## EtCOOH adsorbed on bare CoSi2(111), ending in a Si-Co-Si trilayer, coverage 0.91 per nm², intact
rev-vdW-DF2 results
remark: at best metastable, as a reacted form is lower in r2SCAN+rVV10
shortest bond from adsorbate O to surface Si: 1.84 Å

## CH3O/TaSi2(10-12) (Si-terminated)
rev-vdW-DF2 results
shortest bond from adsorbate O to surface Si: 1.73 Å
shortest bond from adsorbate O to surface Ta: 2.22 Å
C-H bond length within the adsorbate: 1.10 Å
C-O bond length within the adsorbate: 1.44 Å

## BuOH adsorbed on dried amorphous SiO2, with strained, exposed Si and 1.4 free OH per nm², adsorbed without dissociation, 0.69/nm²
r²SCAN+rVV10 results
remark: one small patch, and a learned potential made the glass; the surface is metastable, as it has a lower form
shortest bond from adsorbate O to surface Si: 1.82 Å
largest change in C-O bond length on adsorption: 0.061 Å
largest change in C-H bond length on adsorption: -0.012 Å

## CH3OH adsorbed on Si-terminated NiSi2(111)
rev-vdW-DF2 results
shortest bond from adsorbate O to surface Si: 1.99 Å
longest C-H bond length within the adsorbate: 1.10 Å
C-O bond length within the adsorbate: 1.47 Å
O-H bond length within the adsorbate: 0.99 Å

## trifluoroacetylacetone (enol) adsorbed on bare NiSi(010), in the setting Pnma, whose b is the shortest axis, adsorbed without dissociation, 0.89/nm²
rev-vdW-DF2 results
remark: may include a relaxation of the slab itself; the thin slab distorts; the surface is metastable, as it has a lower form
shortest bond from adsorbate O to surface Si: 1.73 Å

## MoO2Br2 adsorbed on Si-terminated tetragonal MoSi2(112) precovered with 12.1 O per nm², 1.24 nm² cell
rev-vdW-DF2 results
remark: the surface itself rearranges; the layer rearranges into a higher form than its reference, and a lower one may exist; it may split as it lands; the layer has a lower arrangement that the search missed; may include a further rebuilding of the surface
shortest bond from adsorbate O to surface Si: 1.61 Å
longest Mo-Br bond length within the adsorbate: 2.45 Å
longest Mo-O bond length within the adsorbate: 1.91 Å

## adsorbed CH3O on the Si-terminated (011) surface of MnP-type RhSi (axis convention b < a < c)
rev-vdW-DF2 results
shortest bond from adsorbate O to surface Si: 1.66 Å
C-H bond length within the adsorbate: 1.10 Å
C-O bond length within the adsorbate: 1.43 Å

## OH on β-Si3N4(0001) with 6.0 F and 6.0 NH per nm², adsorbed without dissociation, 0.67/nm²
r²SCAN+rVV10 results
remark: the gap nearly closes, so it's sensitive to the cell and method; a bond of the surface opens
shortest bond from adsorbate O to surface Si: 1.63 Å
shortest hydrogen bond (O-H···F, from the adsorbate's H to the acceptor): 1.85 Å
largest change in O-H bond length on adsorption: 0.001 Å

## SiO/C54-TiSi2(111) (Si-terminated)
rev-vdW-DF2 results
shortest bond from adsorbate O to surface Si: 1.72 Å
shortest bond from adsorbate O to surface Ti: 2.25 Å
shortest bond from adsorbate Si to surface Si: 2.47 Å
shortest bond from adsorbate Si to surface Ti: 2.62 Å
O-Si bond length within the adsorbate: 1.76 Å

## MeOH adsorbed on bare Si0.5Ge0.5(100), with buckled dimers (p(2×2)), adsorbed without dissociation, 0.82/nm²
r²SCAN+rVV10 results
remark: one random arrangement of the alloy
shortest bond from adsorbate O to surface Si: 1.92 Å
largest change in C-O bond length on adsorption: 0.047 Å
largest change in O-H bond length on adsorption: 0.016 Å
largest change in C-H bond length on adsorption: -0.008 Å

## OH adsorbed on amorphous Si2N2O with 1.7 NH2, 3.4 OH and 3.4 NH per nm², adsorbed without dissociation, 0.85/nm²
r²SCAN+rVV10 results
remark: one small patch, and a learned potential made the glass; the surface is metastable, as it has a lower form; a bond of the surface opens
shortest bond from adsorbate O to surface Si: 1.63 Å
shortest hydrogen bond (O-H···O, from the adsorbate's H to the acceptor): 1.96 Å
largest change in O-H bond length on adsorption: -0.004 Å

## OH/NbSi2(10-12) (Si-terminated)
rev-vdW-DF2 results
shortest bond from adsorbate O to surface Si: 1.75 Å
shortest bond from adsorbate O to surface Nb: 2.30 Å
O-H bond length within the adsorbate: 0.98 Å

## SiMe3(OH) adsorbed on bare Si(100), with buckled dimers (p(2×2)), adsorbed without dissociation, 0.85/nm²
r²SCAN+rVV10 results
remark: at best metastable, as a reacted form is lower in r2SCAN+rVV10
shortest bond from adsorbate O to surface Si: 1.86 Å
largest change in Si-O bond length on adsorption: 0.098 Å
largest change in O-H bond length on adsorption: 0.023 Å
largest change in Si-C bond length on adsorption: -0.021 Å